Hg4SeTe2S in Pm, Pm order with 62% unlike pairs
functional: Stillinger-Weber (force field)
energy relative to the Pm order with 46% unlike pairs: 1.564 meV/atom